Relaxed structures from a DFT study of these cases:
- (cyclopentadienyl)tris(dimethylamido)hafnium adsorbed on a full inhibitor layer of octylphosphonic acid (bound by OctPO3H2 → PC8H18O3* + ½ H2; 5.4 per nm²) on bare Cu(111)
- the reaction HfCp(NMe2)3 → Hf(C5H5)(NMe2)2* + NMe2* (HfCp(NMe2)3 = (cyclopentadienyl)tris(dimethylamido)hafnium) at a full inhibitor layer of octylphosphonic acid (bound by OctPO3H2 → PC8H18O3* + ½ H2; 5.4 per nm²) on bare Cu(111)
- the reaction HfCp(NMe2)3 → C11H22HfN3* + H* (by C-H scission; HfCp(NMe2)3 = (cyclopentadienyl)tris(dimethylamido)hafnium) at a full inhibitor layer of octylphosphonic acid (bound by OctPO3H2 → PC8H18O3* + ½ H2; 5.4 per nm²) on bare Cu(111)
- the reaction [C8H17O3P]H* + HfCp(NMe2)3 → [C8H17O3P]Hf(C5H5)(NMe2)2* + HNMe2 (HfCp(NMe2)3 = (cyclopentadienyl)tris(dimethylamido)hafnium) at a full inhibitor layer of octylphosphonic acid (bound by OctPO3H2 → PC8H18O3* + ½ H2; 5.4 per nm²) on bare Cu(111)
- (cyclopentadienyl)tris(dimethylamido)hafnium adsorbed on a full inhibitor layer of octylphosphonic acid (bound by OctPO3H2 → PC8H18O3* + ½ H2; 5.4 per nm²), less one molecule per cell, on bare Cu(111)
- the reaction [C8H17O3P]H* + HfCp(NMe2)3 → [C8H17O3P]Hf(C5H5)(NMe2)2* + HNMe2 (HfCp(NMe2)3 = (cyclopentadienyl)tris(dimethylamido)hafnium) at a full inhibitor layer of octylphosphonic acid (bound by OctPO3H2 → PC8H18O3* + ½ H2; 5.4 per nm²), less one molecule per cell, on bare Cu(111)
- the reaction HfCp(NMe2)3 → Hf(C5H5)(NMe2)2* + NMe2* (HfCp(NMe2)3 = (cyclopentadienyl)tris(dimethylamido)hafnium) at a full inhibitor layer of octylphosphonic acid (bound by OctPO3H2 → PC8H18O3* + ½ H2; 5.4 per nm²), less one molecule per cell, on bare Cu(111)
- the reaction HfCp(NMe2)3 → C11H22HfN3* + H* (by C-H scission; HfCp(NMe2)3 = (cyclopentadienyl)tris(dimethylamido)hafnium) at a full inhibitor layer of octylphosphonic acid (bound by OctPO3H2 → PC8H18O3* + ½ H2; 5.4 per nm²), less one molecule per cell, on bare Cu(111)

They can include metastable forms and reference structures, such as a clean host or a free molecule. Learned potentials proposed many of the starting structures, and made any amorphous part.

A slab (C56Cu108H126O21P7), relaxed in r2SCAN+rVV10 with the first 54 atoms held:
318
Lattice="13.0813 0 0 -6.5407 11.3288 0 0 0 32.5" pbc="T T F"
Cu 2.907 0 6
Cu 7.267 0 6
Cu 11.628 0 6
Cu 0.727 1.259 6
Cu 5.087 1.259 6
Cu 9.448 1.259 6
Cu -1.454 2.518 6
Cu 2.907 2.518 6
Cu 7.267 2.518 6
Cu 0.727 3.776 6
Cu 5.087 3.776 6
Cu 9.448 3.776 6
Cu -1.454 5.035 6
Cu 2.907 5.035 6
Cu 7.267 5.035 6
Cu -3.634 6.294 6
Cu 0.727 6.294 6
Cu 5.087 6.294 6
Cu -1.454 7.553 6
Cu 2.907 7.553 6
Cu 7.267 7.553 6
Cu -3.634 8.811 6
Cu 0.727 8.811 6
Cu 5.087 8.811 6
Cu -5.814 10.07 6
Cu -1.453 10.07 6
Cu 2.907 10.07 6
Cu 1.454 0 8.056
Cu 5.814 0 8.056
Cu 10.174 0 8.056
Cu -0.727 1.259 8.056
Cu 3.634 1.259 8.056
Cu 7.994 1.259 8.056
Cu 1.454 2.518 8.056
Cu 5.814 2.518 8.056
Cu 10.174 2.518 8.056
Cu -0.727 3.776 8.056
Cu 3.634 3.776 8.056
Cu 7.994 3.776 8.056
Cu -2.907 5.035 8.056
Cu 1.454 5.035 8.056
Cu 5.814 5.035 8.056
Cu -0.727 6.294 8.056
Cu 3.634 6.294 8.056
Cu 7.994 6.294 8.056
Cu -2.907 7.553 8.056
Cu 1.454 7.553 8.056
Cu 5.814 7.553 8.056
Cu -5.087 8.811 8.056
Cu -0.727 8.811 8.056
Cu 3.634 8.811 8.056
Cu -2.907 10.07 8.056
Cu 1.454 10.07 8.056
Cu 5.814 10.07 8.056
Cu 4.332 0.01 10.123
Cu 2.169 1.235 10.086
Cu 10.911 1.238 10.114
Cu 6.521 1.258 10.123
Cu -0.013 2.521 10.095
Cu 4.351 2.491 10.083
Cu 8.708 2.511 10.108
Cu 10.89 3.731 10.11
Cu 2.171 3.777 10.111
Cu 6.544 3.75 10.092
Cu 0.005 5.016 10.086
Cu 4.347 5.035 10.094
Cu 8.722 5.01 10.086
Cu -2.193 6.293 10.095
Cu 6.533 6.289 10.106
Cu -0.018 7.545 10.076
Cu 4.341 7.523 10.144
Cu 8.71 7.559 10.096
Cu -2.193 8.801 10.101
Cu 2.175 8.775 10.129
Cu 6.54 8.793 10.141
Cu 4.337 10.047 10.075
Cu -0.007 10.05 10.077
Cu 2.174 11.305 10.083
Cu 6.522 11.281 10.106
Cu 2.185 6.273 10.155
Cu -4.375 10.063 10.178
Cu 0.708 1.235 12.035
Cu 5.085 3.746 12.031
Cu -1.47 5.018 12.05
Cu 9.421 1.218 12.07
Cu 2.885 2.497 12.067
Cu 7.256 4.981 12.071
Cu 0.677 6.268 12.077
Cu 9.431 6.255 12.07
Cu -1.497 7.524 12.146
Cu 0.665 8.842 12.119
Cu 5.046 8.777 12.085
Cu -1.445 10.108 12.063
Cu 2.844 10.062 12.143
Cu 0.722 11.304 12.093
Cu 5.045 11.303 12.122
Cu 2.874 0.024 12.229
Cu 5.093 1.269 12.204
Cu 7.281 2.497 12.184
Cu 11.624 2.458 12.192
Cu 0.709 3.763 12.152
Cu 9.487 3.77 12.168
Cu 2.913 5 12.199
Cu 5.117 6.269 12.168
Cu 2.878 7.531 12.238
Cu 7.281 7.557 12.156
Cu -3.584 8.838 12.163
Cu 7.26 10.06 12.243
O 0.083 7.549 13.722
O 4.501 10.012 13.745
O 8.205 6.749 13.858
O 7.52 2.412 14.125
O 0.649 3.849 14.145
O 3.362 4.458 14.098
O -2.997 8.421 14.121
O 5.011 1.474 14.206
O -1.086 2.03 14.227
O 9.601 3.895 14.206
O 5.359 6.025 14.151
O 2.552 7.752 14.216
O 6.975 10.071 14.221
O 2.741 0.321 14.261
H 5.487 7.444 14.742
H 10.615 1.661 14.774
H 1.067 5.201 14.845
P -3.82 7.322 14.807
P 1.189 7.433 14.8
H -2.251 9.636 14.751
P 5.608 9.735 14.79
P 4.101 0.497 14.936
P 8.768 2.792 14.879
H 5.377 2.951 14.89
P 4.52 4.993 14.922
H 9.952 5.253 14.855
H 1.543 1.187 15.006
P -0.016 2.789 15.015
O 9.66 1.5 15.059
O -1.711 10.431 15.055
O -2.891 6.143 15.279
O 5.534 8.268 15.325
O 5.416 3.798 15.418
O 1.134 6.007 15.444
O 1.015 1.776 15.625
H 0.652 9.496 15.841
H 7.895 8.816 15.944
H 11.843 0.368 16.088
H -1.343 4.405 16.062
H 3.479 6.66 16.202
C 0.795 8.474 16.208
H 7.6 4.169 16.335
C -4.512 8.031 16.291
C 5.309 10.632 16.313
H -1.318 8.089 16.36
H 3.412 2.102 16.477
C 8.309 3.355 16.509
C -0.647 3.654 16.453
C 4.046 5.766 16.467
H 3.167 10.568 16.492
C 3.864 1.113 16.599
H 7.211 6.396 16.65
H 6.956 1.697 16.786
H 0.204 4.225 16.839
H -3.684 8.536 16.798
H 1.684 8.481 16.848
H 2.494 4.324 16.893
H 4.974 6.119 16.929
H 6.194 10.451 16.935
H -4.408 11.187 16.936
H 4.852 1.275 17.04
H 9.188 3.785 16.996
C -0.43 7.982 16.987
H 3.975 9.101 17.03
C 4.038 10.195 17.04
H 10.944 2.276 17.2
H -0.328 6.909 17.18
C 7.873 7.049 17.229
C 7.662 2.284 17.384
C 3.27 4.877 17.434
C 2.989 0.243 17.501
C -1.29 2.857 17.581
H 8.425 1.58 17.736
H 8.623 6.401 17.699
H 6.212 8.267 17.811
H -2.983 10.7 17.844
H 3.942 4.126 17.867
H -0.575 2.132 17.988
H 1.89 6.378 18.086
H -0.784 9.774 18.143
H 6.115 3.535 18.154
H -2.42 4.565 18.243
H 1.943 1.921 18.306
C 7.061 7.773 18.297
C -0.634 8.7 18.316
H 10.597 0.438 18.523
C 2.628 5.703 18.539
H -2.732 8.238 18.524
C 3.999 10.673 18.486
C 6.94 2.933 18.556
C 2.481 1.046 18.69
C -1.771 3.795 18.684
H 7.671 8.574 18.738
H 1.859 10.597 18.725
H 0.278 8.614 18.919
H 7.616 3.645 19.048
H 6.003 6.017 18.975
H 3.39 6.347 19
H 4.891 10.305 19.01
H 5.775 1.202 19.126
H -0.915 4.343 19.096
C -1.809 8.131 19.106
H 2.682 9.109 19.149
H -5.837 11.219 19.053
H 1.248 4.172 19.158
H -1.667 7.049 19.234
C 2.754 10.203 19.225
H 3.333 1.439 19.259
H 9.752 2.489 19.384
C 6.548 6.867 19.408
C 1.565 0.267 19.621
C 6.403 1.968 19.602
C 1.953 4.875 19.621
C 10.564 3.093 19.808
H 4.782 8.012 19.844
H 7.399 6.432 19.951
H -4.452 10.71 20.007
H 7.237 1.425 20.065
H 2.7 4.251 20.131
H 0.446 6.321 20.134
H 4.755 3.209 20.189
H 11.234 2.382 20.311
H 9.287 4.742 20.315
H -2.107 9.865 20.349
H 0.585 2.016 20.391
C 5.643 7.602 20.388
C -2.01 8.776 20.471
C 1.225 5.736 20.643
H -4.124 8.383 20.587
C 5.6 2.697 20.67
C 2.733 10.6 20.695
H 9.357 0.364 20.782
C 1.072 1.114 20.785
C 9.978 4.059 20.827
H 6.178 8.471 20.794
H 0.594 10.538 20.935
H 12.306 0.072 21.143
H 6.218 3.495 21.105
H 4.592 5.872 21.121
H 1.928 6.471 21.057
H -1.115 8.623 21.085
H -2.308 4.693 21.237
C -3.232 8.242 21.211
H 3.623 10.191 21.191
H -3.132 7.157 21.348
H 1.399 9.034 21.326
H 4.48 0.988 21.36
H 1.935 1.472 21.362
H -0.108 4.212 21.376
C 1.485 10.125 21.426
C 5.145 6.728 21.531
H 8.488 2.686 21.551
C 0.109 0.388 21.712
C 5.078 1.806 21.786
C 0.599 4.946 21.783
C 9.247 3.362 21.965
H 3.418 7.925 21.98
H 6.003 6.302 22.066
H -5.962 10.796 22.08
H 5.925 1.324 22.293
H 3.396 3.041 22.287
H 1.374 4.358 22.292
H -0.901 6.4 22.292
H 7.86 4.944 22.374
H -3.531 9.991 22.417
H -0.776 2.168 22.521
H 9.95 2.721 22.515
C 4.258 7.473 22.521
C -3.459 8.906 22.564
H 7.482 8.558 22.666
C 4.241 2.569 22.805
C -0.112 5.83 22.799
C -0.331 1.239 22.896
C 8.579 4.33 22.931
C 1.466 10.497 22.902
H 8.095 0.258 23.001
H 4.822 8.309 22.953
H 4.836 3.393 23.215
H 3.148 5.746 23.214
H 0.599 6.573 23.18
H -2.578 8.746 23.197
H -0.687 10.43 23.152
H 10.855 0.253 23.253
H 9.33 5.026 23.323
C -4.706 8.399 23.277
H 2.354 10.077 23.39
H 3.107 0.874 23.545
H 0.553 1.542 23.47
H 8.444 7.327 23.478
H -1.427 4.303 23.604
C 3.731 6.573 23.629
H 0.128 8.923 23.557
C 0.211 10.012 23.614
H 7.132 2.916 23.707
C 11.759 0.526 23.803
C 3.729 1.686 23.933
C -0.705 5.042 23.96
C 7.878 3.623 24.082
H 4.554 6.137 24.203
H -4.86 8.911 24.23
H 5.65 10.934 24.207
H 3.09 7.118 24.325
H 4.559 1.23 24.479
H 0.076 4.5 24.5
H 11.458 1.151 24.647
H 3.128 2.252 24.649
H 8.593 3.057 24.684
H 7.367 4.328 24.741
H -1.216 5.693 24.672
H 0.207 10.294 24.669
